Computed values

Crystal	Case	Functional	Remark	Result
reaction Al(CH3CH(CH2)CH3)(iPr-amd)* → Al(CH3CH(CH2)CH3)* + iPr-amd* on Al-terminated Ni2Al3(10-11)	iPr-amd: N,N'-diisopropylacetamidinate	RPBE//rev-vdW-DF2	this method puts whole depositions too far uphill	reaction energy with each species adsorbed separately -0.84 eV
amorphous indium gallium zinc oxide with an atomic ratio of In:Ga:Zn = 10:1:1	In atom (bonded to 6 O; 3.91 Å from the defect) at interstitial H (charge +1; as a hydroxyl; nearest metals Zn at 2.5 Å, In at 2.7 Å, In at 2.8 Å, In at 2.8 Å and In at 3.4 Å)	LAK on r2SCAN geometries	such values missed their lab check, which had only other elements; a learned potential made the glass	¹¹⁵In nuclear quadrupole coupling constant (C_Q) -168 MHz